Relaxed structures from a DFT study of these cases:
- a C dangling bond (backed by three Si) with added H near the interface of SiO2 on the polar faces of 4H-SiC (model 3)
- a C dangling bond (backed by three Si) near the interface of SiO2 on the polar faces of 4H-SiC (model 3)

They can include metastable forms and reference structures, such as a clean host or a free molecule. Learned potentials proposed many of the starting structures, and made any amorphous part.

A periodic cell (C91H7O62Si119, charge -1), relaxed in r2SCAN:
279
Lattice="11.0972 0 0 -0.4268 11.089 0 -0.2774 0.1456 26.3739" pbc="T T T"
C 4.121 4.5 0.604
C 3.269 7.493 0.594
C 0.033 0.056 0.744
C 8.029 0.792 0.668
C 5.026 1.53 0.697
C 1.954 2.195 0.744
C 10.129 3.019 0.722
C 7.134 3.771 0.674
C 1.16 5.23 0.722
C 5.504 9.646 0.674
C 9.298 5.972 0.788
C 6.308 6.713 0.756
C 0.329 8.177 0.786
C 8.506 8.987 0.819
C 2.409 10.415 0.84
Si 3.707 2.762 1.224
Si 2.798 5.724 1.227
Si 9.776 1.278 1.265
Si 6.735 2.035 1.302
Si 0.742 3.572 1.274
Si 8.857 4.25 1.311
Si 5.838 4.985 1.297
Si -0.057 6.415 1.311
Si 8.034 7.201 1.335
Si 4.999 7.938 1.296
Si 4.183 10.888 1.274
Si 2.021 8.657 1.368
Si 10.231 9.443 1.399
Si 7.17 10.187 1.363
Si 1.62 0.561 1.611
C 9.727 1.279 3.196
C 6.726 2.026 3.195
C 3.721 2.765 3.16
C 0.744 3.492 3.22
C 8.855 4.24 3.211
C 5.86 4.984 3.192
C 2.897 5.737 3.182
C -0.104 6.469 3.244
C 8.014 7.22 3.226
C 5.009 7.944 3.197
C 7.163 10.166 3.238
C 4.167 10.891 3.195
C 2.037 8.668 3.259
C 10.173 9.429 3.28
C 1.612 0.546 3.405
Si 6.299 0.302 3.839
Si 8.441 2.515 3.825
Si 5.433 3.261 3.809
Si 2.45 4.011 3.809
Si 10.576 4.741 3.838
Si 7.578 5.477 3.826
Si 4.579 6.216 3.825
Si 6.722 8.433 3.839
Si 3.34 1.054 3.873
Si 0.312 1.805 3.893
Si 1.607 6.936 3.853
Si 9.731 7.692 3.865
Si 3.739 9.169 3.851
Si 0.766 9.887 3.934
Si 8.88 10.656 3.862
C 6.301 0.297 5.739
C 8.437 2.514 5.733
C 5.443 3.258 5.717
C 2.463 4.001 5.729
C 10.573 4.741 5.75
C 7.579 5.478 5.731
C 4.592 6.22 5.732
C 6.722 8.43 5.74
C 3.329 1.047 5.768
C 0.32 1.786 5.785
C 1.612 6.953 5.761
C 9.718 7.699 5.769
C 3.74 9.175 5.755
C 0.761 9.902 5.814
C 8.868 10.65 5.762
Si 6.724 2.025 6.342
Si 8.867 4.246 6.347
Si 5.868 4.987 6.343
Si 1.609 0.554 6.396
Si 9.714 1.286 6.376
Si 3.74 2.777 6.36
Si 0.758 3.516 6.373
Si 2.888 5.722 6.364
Si -0.095 6.466 6.377
Si 8.009 7.203 6.36
Si 5.016 7.937 6.365
Si 2.04 8.668 6.401
Si 10.143 9.416 6.404
Si 7.157 10.15 6.363
Si 4.171 10.896 6.375
C 6.722 2.02 8.232
C 8.873 4.249 8.238
C 5.865 4.986 8.237
C 1.607 0.555 8.298
C 9.717 1.281 8.259
C 3.735 2.773 8.25
C 0.763 3.514 8.273
C 2.884 5.725 8.266
C -0.09 6.476 8.278
C 8.014 7.204 8.252
C 5.011 7.935 8.262
C 2.036 8.676 8.298
C 10.146 9.421 8.303
C 7.158 10.142 8.258
C 4.164 10.893 8.264
Si 7.158 3.754 8.833
Si 10.99 0.059 8.926
Si 8.009 0.783 8.86
Si 5.005 1.538 8.868
Si 2.041 2.284 8.914
Si 10.148 3.005 8.871
Si 4.154 4.49 8.883
Si 1.182 5.24 8.908
Si 9.301 5.98 8.877
Si 6.309 6.713 8.866
Si 3.307 7.439 8.918
Si 0.33 8.196 8.941
Si 8.444 8.916 8.916
Si 5.446 9.658 8.882
Si 2.459 10.403 8.913
C 8.002 0.771 10.737
C 7.162 3.755 10.702
C 6.317 6.716 10.75
C -0.114 0.066 10.844
C 4.995 1.536 10.758
C 2.045 2.29 10.829
C 10.148 2.994 10.756
C 4.146 4.491 10.783
C 1.176 5.243 10.815
C 9.317 5.984 10.769
C 3.299 7.434 10.835
C 8.455 8.907 10.837
C 5.443 9.652 10.772
C 2.455 10.407 10.814
C 0.336 8.211 10.868
Si 6.722 2.023 11.285
Si 8.88 4.248 11.311
Si 5.875 4.986 11.309
Si 1.606 0.561 11.439
Si 9.667 1.294 11.426
Si 0.739 3.517 11.412
Si 8.023 7.16 11.437
Si 5.023 7.921 11.392
Si 7.154 10.14 11.389
Si 4.171 10.893 11.391
Si 3.76 2.781 11.466
Si 2.872 5.704 11.474
Si -0.086 6.48 11.464
Si 2.05 8.698 11.492
Si 10.149 9.439 11.515
C 6.716 2.003 13.098
C 8.906 4.259 13.136
C 5.857 4.992 13.128
C 1.607 0.593 13.326
C 0.709 3.523 13.297
C 5.029 7.887 13.269
C 7.14 10.116 13.267
C 4.191 10.888 13.279
C 9.613 1.304 13.356
C 2.866 5.681 13.441
C -0.062 6.492 13.389
C 8.028 7.116 13.369
C 2.081 8.726 13.434
C 3.792 2.787 13.453
C 10.155 9.465 13.484
Si 6.323 0.339 13.776
Si 0.24 1.799 13.845
Si 6.741 8.358 13.849
Si 3.361 1.03 13.92
Si 8.284 2.659 13.863
Si 5.648 3.306 13.895
Si 10.514 4.764 13.89
Si 7.537 5.271 13.886
Si 4.633 6.145 13.866
Si 2.388 3.919 14.046
Si 1.651 7 14.04
Si 9.716 7.688 14.021
Si 3.855 9.167 13.967
Si 8.778 10.666 14.002
Si 0.807 9.998 14.071
C 7.165 3.734 15.115
O 6.444 0.56 15.395
O 3.423 0.851 15.545
O 0.093 1.865 15.459
O 10.211 4.829 15.523
O 4.855 5.949 15.48
H 9.702 7.655 15.505
O 6.704 8.259 15.477
O 4.224 9.15 15.603
O 8.456 10.684 15.64
O 2.049 3.64 15.683
O 1.774 7.197 15.68
O 1.014 10.247 15.719
H 7.172 3.727 16.2
Si 1.013 2.647 16.527
Si 5.546 8.751 16.5
Si 7.108 11.108 16.459
Si 2.402 0.169 16.597
Si 10.512 4.88 17.109
Si 4.715 6.049 17.077
Si 1.867 6.751 17.234
O 1.706 1.446 17.344
O 6.297 9.956 17.287
O 7.911 1.205 17.471
O -0.003 3.423 17.519
O 0.597 5.861 17.508
O 3.182 5.867 17.496
O 5.209 7.538 17.514
O 5.525 4.865 17.794
O 2.734 10.527 17.807
O 9.322 5.495 18.025
O 1.831 7.85 18.418
Si 7.609 1.667 18.969
O 7.054 3.185 19.012
Si 5.736 4.102 19.204
O 10.512 7.643 19.424
Si 2.593 10.524 19.422
Si 9.632 6.262 19.453
O 4.481 3.162 19.606
O 6.529 0.685 19.69
Si 0.915 8.216 19.721
O 9.002 1.6 19.79
O 1.163 9.83 19.826
O 3.843 9.608 19.913
O 3.076 0.933 20.05
O 8.181 6.667 20.019
O 5.978 5.218 20.343
O 10.433 5.159 20.345
O 5.894 7.872 20.516
Si 3.849 2.183 20.748
Si 6.777 6.548 20.803
Si 4.782 8.928 21.046
O 1.361 7.628 21.168
Si 6.276 0.604 21.305
Si 9.054 1.691 21.401
O 5.023 1.55 21.67
O 2.912 3.062 21.711
O 9.408 3.193 21.828
Si 10.363 4.493 21.822
O 5.579 10.162 21.752
O 10.122 0.655 22.012
O 7.599 1.242 21.983
O 3.817 8.118 22.04
O 2.775 5.701 22.099
Si 2.462 7.279 22.313
O 0.695 4.122 22.439
O 7.106 6.372 22.378
Si 2.297 4.245 22.627
O 9.648 5.587 22.746
O 8.728 9.637 23.257
Si 8.266 5.989 23.436
Si 9.492 11.056 23.458
O 1.997 7.633 23.851
O -0.136 11.015 24.119
O 2.745 4.135 24.182
O 8.658 7.276 24.307
Si 8.048 8.738 24.425
O 9.012 0.844 24.455
O 7.807 4.873 24.477
O 6.442 8.611 24.515
O 5.295 4.19 24.607
O 7.098 2.422 24.665
O 4.029 6.405 24.744
O 3.953 9.104 24.684
O 5.956 11.092 24.66
Si 3.9 4.824 25.117
Si 3.135 7.734 25.067
Si 7.577 0.993 25.194
Si 6.759 3.884 25.199
Si 5.375 9.666 25.195
Si 0.823 0.39 25.567
O 1.373 1.956 25.693
O 8.53 9.443 25.788
O 1.743 10.538 25.785
H 4.756 1.658 25.971
H 9.878 3.198 25.998
H 6.043 6.854 26.035
H 9.06 6.118 26.074
H 0.061 8.337 26.063

A periodic cell (C91H7O62Si119, charge +1), relaxed in r2SCAN:
279
Lattice="11.0972 0 0 -0.4268 11.089 0 -0.2774 0.1456 26.3739" pbc="T T T"
C 4.127 4.496 0.587
C 3.274 7.492 0.571
C 0.038 0.054 0.733
C 8.031 0.792 0.654
C 5.029 1.528 0.682
C 1.967 2.176 0.728
C 10.126 3.015 0.706
C 7.135 3.766 0.66
C 6.313 6.711 0.742
C 5.508 9.65 0.66
C 9.294 5.967 0.774
C 0.335 8.181 0.773
C 8.509 8.985 0.802
C 2.417 10.414 0.822
C 1.171 5.224 1.034
Si 3.722 2.754 1.223
Si 9.766 1.258 1.258
Si 6.739 2.029 1.294
Si 0.716 3.46 1.327
Si 8.844 4.243 1.307
Si 5.858 4.983 1.289
Si 2.917 5.755 1.255
Si 8.024 7.211 1.329
Si 5.02 7.948 1.285
Si 4.193 10.886 1.269
Si -0.133 6.488 1.362
Si 2.03 8.658 1.364
Si 10.222 9.451 1.394
Si 7.173 10.187 1.354
Si 1.622 0.536 1.608
C 9.727 1.275 3.184
C 6.726 2.022 3.184
C 3.722 2.76 3.15
C 0.747 3.497 3.243
C 8.855 4.237 3.2
C 5.861 4.98 3.179
C 2.882 5.727 3.193
C 8.014 7.219 3.215
C 5.01 7.943 3.183
C 2.039 8.665 3.248
C 7.164 10.165 3.226
C 4.168 10.889 3.184
C -0.1 6.461 3.267
C 10.175 9.428 3.27
C 1.615 0.54 3.397
Si 6.301 0.299 3.839
Si 8.436 2.508 3.827
Si 5.439 3.255 3.81
Si 2.466 3.993 3.829
Si 7.577 5.476 3.828
Si 4.603 6.222 3.826
Si 6.722 8.436 3.84
Si 3.345 1.045 3.877
Si 0.305 1.773 3.902
Si 10.556 4.733 3.859
Si 1.612 6.951 3.873
Si 9.71 7.709 3.877
Si 3.744 9.171 3.853
Si 0.766 9.884 3.939
Si 8.875 10.653 3.864
C 6.301 0.294 5.731
C 8.436 2.512 5.724
C 5.442 3.255 5.708
C 2.462 3.999 5.728
C 10.572 4.739 5.75
C 7.578 5.475 5.722
C 4.586 6.217 5.72
C 6.721 8.428 5.732
C 3.74 9.174 5.746
C 3.33 1.045 5.761
C 0.32 1.787 5.778
C 1.611 6.952 5.761
C 9.719 7.695 5.765
C 0.761 9.901 5.809
C 8.869 10.648 5.754
Si 6.723 2.021 6.345
Si 5.868 4.98 6.345
Si 1.614 0.551 6.403
Si 9.709 1.284 6.381
Si 3.745 2.77 6.367
Si 0.757 3.512 6.385
Si 8.86 4.241 6.354
Si 2.89 5.72 6.374
Si -0.098 6.466 6.389
Si 8.004 7.199 6.366
Si 5.015 7.94 6.369
Si 2.043 8.673 6.41
Si 10.143 9.418 6.412
Si 7.156 10.149 6.367
Si 4.173 10.894 6.38
C 6.721 2.019 8.225
C 3.734 2.772 8.245
C 8.871 4.248 8.232
C 5.862 4.986 8.227
C 8.013 7.203 8.247
C 1.605 0.555 8.293
C 9.717 1.281 8.253
C 0.761 3.514 8.27
C 2.883 5.724 8.261
C -0.09 6.475 8.276
C 5.009 7.933 8.254
C 2.035 8.675 8.295
C 10.145 9.42 8.298
C 7.157 10.14 8.252
C 4.163 10.891 8.258
Si 7.155 3.752 8.835
Si 10.989 0.058 8.933
Si 8.007 0.781 8.863
Si 5.004 1.535 8.872
Si 2.041 2.282 8.921
Si 10.146 3.003 8.876
Si 4.154 4.488 8.889
Si 1.181 5.239 8.915
Si 9.298 5.979 8.883
Si 6.307 6.712 8.869
Si 3.307 7.439 8.924
Si 0.329 8.197 8.948
Si 8.443 8.916 8.923
Si 5.445 9.657 8.886
Si 2.458 10.402 8.919
C 8 0.771 10.733
C 7.158 3.756 10.695
C 6.315 6.716 10.745
C 10.98 0.067 10.84
C 4.992 1.536 10.753
C 2.042 2.29 10.825
C 10.145 2.994 10.753
C 4.143 4.491 10.779
C 1.173 5.244 10.812
C 9.315 5.985 10.766
C 3.296 7.435 10.831
C 8.453 8.907 10.833
C 5.44 9.651 10.768
C 2.452 10.408 10.81
C 0.333 8.212 10.865
Si 6.719 2.024 11.287
Si 8.876 4.249 11.314
Si 5.872 4.988 11.312
Si 1.603 0.562 11.445
Si 9.664 1.295 11.432
Si 0.736 3.518 11.417
Si 8.02 7.161 11.443
Si 5.021 7.921 11.397
Si 7.151 10.14 11.393
Si 4.168 10.893 11.396
Si 3.758 2.782 11.473
Si 2.869 5.705 11.481
Si -0.089 6.481 11.47
Si 2.047 8.7 11.498
Si 10.146 9.44 11.522
C 6.713 2.003 13.095
C 8.902 4.26 13.134
C 5.854 4.992 13.126
C 1.604 0.595 13.325
C 0.706 3.524 13.294
C 5.025 7.887 13.268
C 7.137 10.115 13.264
C 4.187 10.889 13.276
C 9.61 1.305 13.355
C 3.789 2.788 13.449
C 2.863 5.682 13.437
C -0.065 6.493 13.386
C 8.025 7.116 13.367
C 2.078 8.728 13.429
C 10.152 9.466 13.482
Si 6.32 0.339 13.777
Si 0.237 1.801 13.849
Si 3.358 1.03 13.923
Si 8.281 2.66 13.866
Si 5.646 3.307 13.896
Si 10.51 4.765 13.893
Si 7.534 5.272 13.888
Si 4.63 6.145 13.871
Si 6.737 8.359 13.853
Si 2.385 3.921 14.049
Si 1.649 7.003 14.041
Si 9.713 7.689 14.024
Si 3.852 9.168 13.97
Si 8.775 10.667 14.006
Si 0.805 9.999 14.075
C 7.162 3.736 15.114
O 6.441 0.561 15.392
O 3.422 0.851 15.545
O 0.088 1.872 15.46
O 10.2 4.828 15.52
O 4.852 5.942 15.48
H 9.7 7.656 15.506
O 6.697 8.257 15.477
O 4.22 9.152 15.6
O 8.451 10.683 15.638
O 2.046 3.643 15.679
O 1.776 7.205 15.675
O 1.014 10.25 15.719
H 7.167 3.73 16.199
Si 1.011 2.653 16.53
Si 5.54 8.751 16.503
Si 7.103 11.108 16.46
Si 2.4 0.173 16.602
Si 10.504 4.886 17.107
Si 4.704 6.047 17.079
Si 1.861 6.758 17.23
O 1.704 1.452 17.344
O 6.291 9.957 17.286
O 7.904 1.21 17.464
O 0 3.435 17.52
O 0.577 5.884 17.495
O 3.168 5.864 17.489
O 5.196 7.537 17.513
O 5.511 4.866 17.805
O 2.73 10.534 17.815
O 9.312 5.492 18.027
O 1.832 7.856 18.416
Si 7.602 1.67 18.962
O 7.037 3.182 19.017
Si 5.724 4.104 19.212
Si 9.626 6.269 19.445
O 10.508 7.648 19.424
Si 2.586 10.531 19.429
O 4.466 3.174 19.633
O 6.535 0.678 19.692
Si 0.91 8.221 19.712
O 8.999 1.612 19.78
O 1.159 9.831 19.837
O 3.836 9.614 19.922
O 8.181 6.674 20.023
O 3.072 0.935 20.071
O 5.979 5.217 20.355
O 10.425 5.169 20.35
O 5.884 7.873 20.51
Si 3.854 2.178 20.766
Si 6.772 6.554 20.791
Si 4.781 8.934 21.041
O 1.36 7.619 21.162
Si 6.285 0.597 21.304
Si 9.056 1.693 21.385
O 5.038 1.548 21.68
O 2.928 3.042 21.766
O 9.408 3.19 21.837
Si 10.357 4.493 21.813
O 5.582 10.158 21.763
O 10.14 0.667 21.997
O 7.616 1.221 21.99
O 2.797 5.693 22.095
O 3.82 8.123 22.052
Si 2.47 7.271 22.284
O 0.692 4.134 22.444
O 7.104 6.397 22.377
Si 2.292 4.248 22.619
O 9.65 5.57 22.77
O 8.737 9.64 23.245
Si 8.262 6.004 23.42
Si 9.505 11.058 23.426
O 2.016 7.594 23.852
O -0.123 11.006 24.104
O 2.699 4.192 24.211
O 8.673 7.28 24.312
Si 8.062 8.742 24.408
O 9.045 0.83 24.465
O 7.779 4.921 24.496
O 6.455 8.619 24.52
O 5.282 4.13 24.598
O 7.153 2.435 24.651
O 3.959 9.12 24.679
O 5.963 11.109 24.654
O 4.091 6.411 24.754
Si 3.173 7.734 25.023
Si 3.919 4.826 25.084
Si 7.601 0.994 25.169
Si 6.765 3.882 25.175
Si 5.388 9.68 25.173
Si 0.819 0.383 25.546
O 1.364 1.961 25.697
O 8.548 9.441 25.781
O 1.752 10.552 25.779
H 4.757 1.657 25.957
H 9.883 3.18 25.982
H 6.055 6.857 26.021
H 0.047 8.334 26.049
H 9.051 6.14 26.059

A periodic cell (C91H7O62Si119, charge -1), relaxed in HSE06:
279
Lattice="11.0972 0 0 -0.4268 11.089 0 -0.2774 0.1456 26.3739" pbc="T T T"
C 4.113 4.496 0.622
C 3.268 7.49 0.607
C 8.027 0.792 0.687
C 5.023 1.529 0.717
C 10.127 3.019 0.743
C 7.13 3.77 0.691
C 1.157 5.228 0.745
C 5.502 9.645 0.695
C 0.031 0.057 0.763
C 1.949 2.192 0.758
C 9.295 5.972 0.804
C 6.305 6.713 0.777
C 0.328 8.175 0.805
C 8.507 8.983 0.829
C 2.403 10.416 0.847
Si 3.702 2.759 1.244
Si 2.796 5.724 1.246
Si 9.774 1.278 1.285
Si 6.732 2.034 1.319
Si 0.741 3.57 1.298
Si 8.853 4.25 1.327
Si 5.833 4.984 1.312
Si -0.059 6.413 1.332
Si 4.996 7.936 1.313
Si 4.179 10.887 1.291
Si 8.031 7.201 1.357
Si 2.02 8.657 1.382
Si 10.23 9.442 1.417
Si 7.171 10.184 1.377
Si 1.619 0.56 1.63
C 9.726 1.278 3.211
C 6.725 2.025 3.21
C 3.718 2.764 3.175
C 0.742 3.491 3.236
C 8.853 4.24 3.225
C 5.858 4.983 3.205
C 2.896 5.737 3.196
C 8.012 7.219 3.243
C 5.007 7.944 3.212
C 7.163 10.165 3.25
C 4.164 10.889 3.208
C -0.106 6.468 3.259
C 2.036 8.668 3.272
C 10.172 9.429 3.295
C 1.61 0.544 3.422
Si 6.297 0.3 3.848
Si 8.44 2.514 3.836
Si 5.431 3.26 3.82
Si 2.448 4.011 3.82
Si 10.574 4.741 3.849
Si 7.576 5.476 3.837
Si 4.577 6.216 3.836
Si 3.34 1.053 3.886
Si 0.31 1.804 3.906
Si 1.606 6.936 3.863
Si 9.729 7.692 3.878
Si 6.72 8.432 3.85
Si 3.738 9.168 3.863
Si 0.765 9.886 3.945
Si 8.878 10.655 3.874
C 6.3 0.296 5.745
C 8.436 2.513 5.74
C 5.442 3.258 5.724
C 2.462 4.002 5.736
C 7.578 5.477 5.738
C 4.591 6.22 5.739
C 6.721 8.43 5.747
C 3.329 1.047 5.776
C 0.319 1.786 5.793
C 10.572 4.741 5.756
C 1.612 6.953 5.767
C 9.717 7.699 5.776
C 3.739 9.175 5.762
C 0.76 9.902 5.823
C 8.867 10.649 5.769
Si 6.723 2.025 6.345
Si 5.867 4.987 6.346
Si 1.609 0.554 6.4
Si 9.713 1.286 6.38
Si 3.739 2.777 6.364
Si 0.758 3.516 6.377
Si 8.867 4.246 6.35
Si 2.888 5.722 6.368
Si -0.095 6.466 6.38
Si 8.008 7.202 6.364
Si 5.014 7.937 6.369
Si 2.04 8.668 6.405
Si 10.142 9.416 6.409
Si 7.156 10.15 6.367
Si 4.17 10.895 6.38
C 6.722 2.019 8.232
C 8.873 4.249 8.238
C 5.864 4.986 8.237
C 1.607 0.555 8.3
C 9.717 1.281 8.26
C 3.735 2.774 8.251
C 0.763 3.515 8.274
C 2.884 5.725 8.266
C -0.089 6.477 8.278
C 8.014 7.204 8.252
C 5.011 7.935 8.262
C 2.037 8.676 8.3
C 10.146 9.421 8.304
C 7.158 10.141 8.259
C 4.164 10.893 8.266
Si 7.158 3.754 8.828
Si 10.99 0.059 8.925
Si 8.01 0.783 8.856
Si 5.004 1.538 8.865
Si 2.042 2.285 8.913
Si 10.149 3.005 8.867
Si 4.153 4.49 8.881
Si 1.182 5.241 8.906
Si 9.302 5.981 8.873
Si 6.309 6.713 8.862
Si 3.307 7.439 8.917
Si 0.331 8.197 8.94
Si 8.445 8.916 8.915
Si 5.446 9.659 8.88
Si 2.459 10.403 8.912
C 8.004 0.77 10.73
C 10.15 2.994 10.749
C 7.163 3.756 10.693
C 6.319 6.717 10.741
C -0.114 0.068 10.838
C 4.994 1.537 10.751
C 2.046 2.292 10.824
C 4.145 4.491 10.777
C 1.177 5.245 10.809
C 9.32 5.986 10.761
C 3.299 7.435 10.83
C 8.456 8.906 10.831
C 5.444 9.652 10.767
C 2.456 10.409 10.809
C 0.338 8.213 10.863
Si 6.722 2.023 11.27
Si 8.882 4.249 11.298
Si 5.875 4.987 11.293
Si 1.607 0.563 11.43
Si 9.667 1.296 11.418
Si 0.74 3.519 11.402
Si 8.024 7.16 11.426
Si 5.024 7.92 11.381
Si 7.156 10.14 11.378
Si 4.173 10.894 11.383
Si 3.762 2.782 11.46
Si 2.872 5.705 11.468
Si -0.085 6.481 11.455
Si 2.051 8.7 11.486
Si 10.15 9.441 11.507
C 6.717 2.002 13.08
C 8.91 4.261 13.12
C 5.858 4.993 13.109
C 1.608 0.597 13.314
C 9.611 1.308 13.345
C 0.71 3.526 13.284
C 5.031 7.886 13.255
C 7.143 10.114 13.253
C 4.194 10.889 13.269
C 3.798 2.789 13.442
C 2.866 5.683 13.43
C -0.059 6.495 13.377
C 8.03 7.111 13.353
C 2.085 8.73 13.424
C 10.157 9.468 13.469
Si 6.328 0.339 13.762
Si 0.24 1.804 13.829
Si 8.283 2.662 13.842
Si 6.744 8.355 13.828
Si 3.363 1.031 13.908
Si 5.652 3.307 13.872
Si 10.515 4.768 13.878
Si 7.538 5.269 13.863
Si 4.635 6.144 13.851
Si 2.39 3.92 14.029
Si 1.652 7.005 14.029
Si 9.716 7.69 14.002
Si 3.861 9.167 13.953
Si 8.78 10.668 13.986
Si 0.809 10.002 14.057
C 7.165 3.736 15.086
O 6.459 0.563 15.378
O 0.091 1.876 15.441
O 3.422 0.849 15.531
O 10.209 4.84 15.51
O 4.859 5.941 15.462
H 9.697 7.661 15.485
O 6.714 8.253 15.454
O 4.239 9.144 15.583
O 8.463 10.681 15.621
O 2.05 3.641 15.662
O 1.773 7.207 15.667
O 1.013 10.255 15.703
H 7.17 3.73 16.17
Si 7.117 11.102 16.44
Si 1.013 2.656 16.504
Si 5.56 8.742 16.474
Si 2.396 0.176 16.583
Si 10.517 4.891 17.094
Si 4.717 6.046 17.056
Si 1.868 6.765 17.221
O 1.703 1.456 17.321
O 6.308 9.947 17.259
O 7.919 1.189 17.461
O 0.004 3.436 17.497
O 0.6 5.872 17.488
O 3.184 5.885 17.475
O 5.225 7.529 17.487
O 5.511 4.856 17.78
O 2.717 10.54 17.802
O 9.335 5.502 18.021
O 1.829 7.852 18.414
Si 7.612 1.658 18.954
O 7.049 3.171 18.983
Si 5.739 4.096 19.186
Si 9.632 6.272 19.448
O 10.52 7.645 19.426
Si 2.587 10.533 19.416
O 4.485 3.166 19.607
O 6.53 0.683 19.675
Si 0.921 8.219 19.721
O 9 1.587 19.78
O 1.164 9.831 19.823
O 3.837 9.618 19.906
O 3.069 0.942 20.043
O 8.181 6.692 19.997
O 6.002 5.215 20.315
O 10.412 5.172 20.357
O 5.881 7.864 20.506
Si 3.848 2.186 20.743
Si 6.781 6.551 20.783
Si 4.779 8.931 21.032
O 1.371 7.635 21.167
Si 6.277 0.603 21.287
Si 9.056 1.675 21.39
O 5.021 1.54 21.654
O 2.923 3.07 21.713
O 5.587 10.161 21.728
O 9.432 3.17 21.809
Si 10.361 4.484 21.821
O 10.108 0.636 22.018
O 7.595 1.246 21.965
O 3.816 8.132 22.033
O 2.78 5.709 22.102
Si 2.469 7.286 22.314
O 0.703 4.131 22.421
O 7.115 6.367 22.353
Si 2.302 4.253 22.624
O 9.634 5.543 22.771
O 8.751 9.626 23.285
Si 8.251 5.979 23.433
Si 9.491 11.055 23.473
O 2.015 7.633 23.855
O -0.138 11.045 24.136
O 2.736 4.143 24.182
O 8.65 7.266 24.297
Si 8.058 8.73 24.444
O 8.997 0.829 24.467
O 7.758 4.89 24.483
O 6.454 8.624 24.538
O 5.272 4.155 24.634
O 7.108 2.424 24.684
O 3.964 9.093 24.703
O 5.946 11.097 24.689
O 4.03 6.393 24.765
Si 3.887 4.814 25.133
Si 3.144 7.726 25.079
Si 7.571 0.992 25.213
Si 6.744 3.879 25.216
Si 5.379 9.665 25.218
Si 0.821 0.399 25.589
O 1.372 1.959 25.729
O 8.542 9.412 25.814
O 1.738 10.549 25.811
H 4.753 1.658 25.993
H 9.878 3.197 26.02
H 9.053 6.123 26.09
H 6.041 6.857 26.056
H 0.059 8.333 26.083
